Computed values

compound	symmetry	system	functional	remark	result
monoclinic P21/c ZrO2 co-doped with Sr (6.25%) and Ta (12.5%) on the cation sublattice	-	no applied stress, one SQS realization with cell contents Zr26Ta4Sr2O64	DFT-LDA	not checked against measurements	energy relative to the polar o-phase (Pca2_1) -47.0 meV per formula unit
Al7BN8	Cm	interstitial Ru, an ordered alloy	G0W0@r2SCAN + r2SCAN relaxation energies	a lower state may be missing; less sure for a partly filled d or f shell; the host's gap may be too narrow; not converged with the cell's size; not checked against measurements	(+2/0) transition level above the valence band 2.42 eV; (0/-1) acceptor level above the valence band 3.81 eV
hydroxylated bixbyite In2O3(111), with 3.4 bridging OH per nm²	-	band of the Hf-O stretch of OH bonded to Hf and In (mixed with the In-O stretch of OH bonded to Hf and In; one mode per cell) at the reacting site after the step O-H* + HfCl4 → O-HfCl3* + HCl, 1.8 nm² cell	GGA-PBEsol	such values missed their lab check in r2SCAN+rVV10; the product may have lower forms	harmonic frequency 427 1/cm
diffusion of the pair of substitutional Si and a vacancy on Ta sites along the (10-13) twin boundary in WC-type TaN	-	-	r²SCAN	not checked against measurements; not relaxed in its magnetic state	defect segregation energy, E_seg, from the TaN bulk to the boundary (negative for attraction) -3.36 eV
bare β-Si3N4(10-10)	-	C atom (in C5H7O2; bonded to 3 H and C; one of 2 alike) of reacted acetylacetone (enol) (split into C5H7O2 (on Si) and H (on N)), coverage 0.76 per nm²	HSE06 ΔSCF on r2SCAN+rVV10 geometries	its lab check passed, but had no case like this; other products may be lower; less sure, as electrons probably drifted into a level that the hole pulls down	C 1s BE (vs. E_vac of the adsorbate-free surface, one-point calibration to experiment) 291.23 eV
cyclo[CH(SiCl3)CHCHCHCH] adsorbed on the mixed Si/Ti termination of C54-TiSi2(131), axes labelled a < b < c	-	-	rev-vdW-DF2	some starts fell apart, so it may be short-lived	smallest bond length between Cl of the adsorbate and Ti of the surface 2.64 Å; smallest bond length between C of the adsorbate and Si of the surface 2.13 Å; smallest bond length between C of the adsorbate and Ti of the surface 2.32 Å; d_max(Cl-Si) within the adsorbate 2.15 Å; d(Si–C) in the adsorbate 1.88 Å; d_max(C-C) within the adsorbate 1.54 Å
Ni solute at the Σ13(320)[001] symmetric tilt grain boundary of fcc Cu	-	areal solute density 1.45 atoms/nm²	RPBE	the same calculation in r2SCAN missed its lab check; the solute's site lies off the boundary plane	minimum segregation energy over all sites, relative to the most stable bulk Cu site (negative if bound) 0.00 eV
tetragonal (P42/nmc) phase of HfO2 doped with Tb on 18.8% of cation sites, with 4.69% of the O sites vacant for charge compensation	-	no applied stress, one SQS realization with cell contents Hf26Tb6O61	r2SCAN+rVV10	the tetragonal cell is distorted, and is tetragonal only on average; nearer to cubic than to tetragonal	mean Bader charge on Tb atoms 2.22 e; mean Bader charge on Hf atoms 2.73 e; mean Bader charge on O atoms -1.38 e
amorphous mixed oxide of indium, gallium and zinc in the atomic proportions 1:3:6	-	Ga atom (bonded to 4 O; 3.94 Å from the defect) at an O vacancy (charge +2; the missing O was bonded to 2 Ga and 1 Zn; nearest metals Ga at 1.6 Å, Ga at 2.0 Å, Zn at 2.4 Å, Ga at 3.3 Å and Zn at 3.3 Å)	r²SCAN	not checked against measurements; a learned potential made the glass; includes a lasting rearrangement of the glass; without the cell's charged background, about 0.2 eV higher per unit of positive charge; with the core hole its sign may differ	initial-state Ga 1s core-level binding energy shift relative to the Ga average in the defect-free film 0.70 eV; initial-state ΔBE(Ga 1s) vs. the same atom without the defect 0.69 eV
Si(100)-(2×1) with a monolayer of hydrogen (one H on every dimerized Si)	-	reaction Si-H* + Al(NMe2)3 → Si-Al(NMe2)2* + HNMe2 (ligand exchange on a hydrogen-ended surface), slab area 1.18 nm² per cell	HSE06-D3(BJ)//r2SCAN+rVV10 with a ωB97M-V cluster correction	not checked against measurements	initial-state adsorption energy ΔE_ads (negative if energetically favourable) -0.71 eV; E_rxn (non-interacting reactants to non-interacting products) 0.01 eV; reaction energy ΔEr before product desorption, referenced to the separated reactants -1.42 eV; energy required to desorb the gaseous product 1.43 eV
an NbOI2-type monolayer of TaOBr2	-	relaxed from a polar start	r²SCAN	not checked against measurements; it has no polar well	VBM energy with the top-side vacuum level set to zero -5.662 eV; E_CBM w.r.t. the vacuum above the top surface -4.476 eV
orthorhombic ZrSi2	#63	freestanding 0.99-nm-thick (010)-oriented thin film, 6 atomic layers, Si termination top and bottom, bulk-truncated d12(Si–Zr) = 2.14 Å	RPBE on rescaled r2SCAN geometries	-	DOS at EF 0.979 states/(eV atom)
isolated Ti adatom on a 1T-PtSe2 monolayer	-	incl. any reaction with the surface	HSE06+D3(BJ)//r2SCAN+rVV10	the same calculation in r2SCAN+rVV10 missed its lab check; an atom lies within the surface; it reacts with the surface, and a lower structure may well be missing	adatom adsorption energy vs. free atom, sign chosen so that positive means bound 5.50 eV
a bilayer of GaSe-type Ga2SSe (S-Ga-Ga-Se from the bottom) in AbbA AbbA stacking	-	sites lettered from the bottom, anions in capitals	optB86b-vdW	not checked against measurements	change in electrostatic potential from the bottom vacuum to the top vacuum 531.4 mV
As on Si's site with added H near the interface of SiO2 on Si0.75Ge0.25(001) strained to Si	-	Si0.75Ge0.25 side of interface 1, d = 3.5 Å	r²SCAN	one site in one model; the passivant doesn't stay bonded at the defect; its depth differs with its charge; not checked against measurements	H dissociation energy to an interstitial site 8.3 Å into Si0.75Ge0.25, EF at EV of Si0.75Ge0.25 (positive if bound) 0.09 eV; energy gained by moving H from an interstitial site 8.3 Å into Si0.75Ge0.25 to the bound site, EF at the gap centre of Si0.75Ge0.25 0.59 eV; ΔEb (positive if bound) with respect to H_i 8.3 Å deep in the Si0.75Ge0.25, EF = E_CBM(Si0.75Ge0.25) 0.59 eV
EtOH adsorbed on α-cristobalite SiO2(101) with 4.9 Cl per nm²	-	coverage 0.61 per nm², intact	RPBE-D3//r2SCAN+rVV10	not checked against measurements	adsorption energy (negative if bound) -0.33 eV